DFT results

Compound & Case & Method & Remark & log₁₀ of the equilibrium fractional surface coverage of the undissociated molecule at 250 °C, reactions excluded \\
\hline
amorphous Al2O3 with 7.2 F per nm² & bis(ethylcyclopentadienyl)ruthenium adsorbed, 1.11 nm² cell, gas at 10 Pa & transition-state theory on rev-vdW-DF2//r2SCAN+rVV10 & not checked against measurements; one patch of a glass that a learned potential made; the slab has a lower form & -3.6 \\